formula	system	functional	nearest-neighbor W-O distance (charge state +2) [Å]	off-center displacement of W (charge state +2) [Å]	nearest-neighbor W-O distance (charge state +1) [Å]	off-center displacement of W (charge state +1) [Å]	nearest-neighbor W-O distance (charge state 0) [Å]	off-center displacement of W (charge state 0) [Å]
hafnon (hafnium silicate)	W atom occupying a Hf lattice site	DD-RSH-CAM	1.98	0.01	2.06	0.00	2.04	0.19